First-principles data

At the r²SCAN+rVV10 level, MnGeSe3 in #148 shows a layer net moment of 4 μB per formula unit, a layer thickness between outermost nuclei of 3.35 Å, a layer strain when freed of -0.3 %, a layer spacing in the crystal of 6.46 Å and a shortest contact between layers of 3.74 Å.

At the r2SCAN meta-GGA level, the (101) surface of LaPd2Si2 in I4/mmm (ending in Pd over Si) shows a work function of 4.90 eV.

At the r2SCAN meta-GGA level, a neutral Ga vacancy (VGa) in Co2RuGa3 in #123 (2h position, fractional coordinates 0.5, 0.5, 0.17, under gallium-rich conditions) (remark: ends as Co on Ga's site beside a vacancy of Co) shows a formation energy of 1.45 eV.

At the r2SCAN meta-GGA level, the (10-11) surface of Y5Zr3N8 in R-3m (ending in half a plane of Y2Zr2 over 4 N) shows a work function of 3.59 eV.

At the r2SCAN meta-GGA level, the Zr-Na pair (Zr(Si)–Na(i)) in α-quartz SiO2 shows a binding energy (positive if they attract) (Zr_Si(0) + Na_i(+1) → Zr_Si–Na_i(+1)) of 0.17 eV.

At the r2SCAN meta-GGA level, the V2Si(1 0 1) surface in #62 (Si-terminated, with V beneath) shows an outer atoms move out from slab middle (Si) of 0.13 Å.

At the r²SCAN+rVV10 level, C2H3KS3 in #14 shows an exfoliation energy of 15.3 meV/Å², an exfoliation energy of 35 meV/atom, a layer ionisation energy of 5.01 eV and a layer electron affinity of 2.38 eV.

According to r2SCAN meta-GGA, the (110) surface of Cd3ZnS4 in P-43m (ending in CdZnS2 over S, from the bulk band edges) has an electron affinity of 4.62 eV.